First-principles data

Compound  Space group  System  Theory  Calculated electronic band gap [eV]  measured
TaWN2  Cmc21, #36  -  HSE06  0.00  -
HfZrTiTe5S  P1, #1  -  HSE06+D3(BJ)  0.00  -
Ti4CuAl3  P4/mmm, #123  -  HSE06  0.00  -
Ca2SnO4  Imma  -  PBEsol  2.12  Ca2SnO4 (Pbam): band gap = 5.05 eV
Sr2Y  I4/mmm  on the lattice of Sr2Ca  HSE06  0.00  -
ordered Ba0.5Ca0.5Se  P63/mmc, #194  -  r2SCAN  2.17  -
Ba2Ta2Se2OF2  I4/mmm, #139  with the lattice vectors of Ba2V2Se2OF2  HSE06  0.00  -
InAlB2As4  Pmm2, #25  -  GW (G0W0@r²SCAN)  0.77  -
Cd2Hg3STe4  R3m  -  HSE06  0.18  -
TiAlTa2C4  P2/m, #10  -  PBEsol  0.00  -
Zr2Pt2AlSb  I-42d, #122  with the lattice vectors of Zr2Ni2AlSb  LDA  1.17  -
AgNi7  P4/mmm  on the lattice of AgCu7  vdW-DF-cx  0.00  -